hybrid DFT (HSE06) run on ferroelectric orthorhombic HfO2, complex of Mg substituting for Hf and Ta substituting for Hf, ground-state structure at each charge state q (remark: the supercell may bias an open shell's anisotropy; its two charges lie on unlike sites or axes; not checked against measurements) finished: CTL (-1/-2) referenced to the valence band edge, cell volume changed hydrostatically by -1.5% = 5.079 eV, CTL (-1/-2) referenced to the valence band edge, cell volume changed hydrostatically by +1.5% = 4.950 eV, Fermi level above E_V at which the stable charge state changes between -1 and -2, with -2% biaxial strain in the (001) plane = 5.096 eV, Fermi level above E_V at which the stable charge state changes between -1 and -2, with +2% biaxial strain in the (001) plane = 4.934 eV, CTL (-1/-2) referenced to the valence band edge at -1% strain, uniaxial loading along [100] = 4.993 eV, CTL (-1/-2) referenced to the valence band edge at +1% strain, uniaxial loading along [100] = 5.030 eV
hybrid DFT (HSE06) run on 4H-SiC, complex of B substituting for Si and S substituting for C, ground-state structure at each charge state q (remark: its two charges lie on unlike sites or axes; not checked against measurements) finished: CTL (+1/0) referenced to the valence band edge, cell volume changed hydrostatically by -1.5% = 2.984 eV, CTL (+1/0) referenced to the valence band edge, cell volume changed hydrostatically by +1.5% = 2.948 eV, Fermi level above E_V at which the stable charge state changes between +1 and 0, with -2% biaxial strain in the (001) plane = 2.831 eV, Fermi level above E_V at which the stable charge state changes between +1 and 0, with +2% biaxial strain in the (001) plane = 2.867 eV, defect level E(+1/0) − E_v in the most stable orientation, uniaxially stressed along [100] to -1% strain = 2.901 eV, defect level E(+1/0) − E_v in the most stable orientation, uniaxially stressed along [100] to +1% strain = 2.932 eV
hybrid DFT (HSE06) run on zincblende ZnS, complex of Ag substituting for Zn and a H interstitial defect, ground-state structure at each charge state q (remark: the pair may not be bound; not checked against measurements) finished: CTL (0/-2) referenced to the valence band edge, cell volume changed hydrostatically by -1.5% = 3.034 eV, CTL (0/-2) referenced to the valence band edge, cell volume changed hydrostatically by +1.5% = 3.054 eV, defect level (0/-2) above E_v with -2% biaxial strain in the (001) plane, in the energetically preferred orientation = 2.979 eV, defect level (0/-2) above E_v with +2% biaxial strain in the (001) plane, in the energetically preferred orientation = 2.963 eV, defect level E(0/-2) − E_v in the most stable orientation, uniaxially stressed along [110] to -1% strain = 2.996 eV, defect level E(0/-2) − E_v in the most stable orientation, uniaxially stressed along [110] to +1% strain = 3.018 eV
hybrid DFT (HSE06) run on α-quartz SiO2, complex of C substituting for O and N substituting for O, ground-state structure at each charge state q (remark: the supercell may bias an open shell's anisotropy; depends on the cell's size; not checked against measurements) finished: CTL (+1/0) referenced to the valence band edge, cell volume changed hydrostatically by -1.5% = 3.444 eV, CTL (+1/0) referenced to the valence band edge, cell volume changed hydrostatically by +1.5% = 3.396 eV, Fermi level above E_V at which the stable charge state changes between +1 and 0, with -2% biaxial strain in the (001) plane = 3.498 eV, Fermi level above E_V at which the stable charge state changes between +1 and 0, with +2% biaxial strain in the (001) plane = 3.357 eV, defect level E(+1/0) − E_v in the most stable orientation, uniaxially stressed along [100] to -1% strain = 3.435 eV, defect level E(+1/0) − E_v in the most stable orientation, uniaxially stressed along [100] to +1% strain = 3.386 eV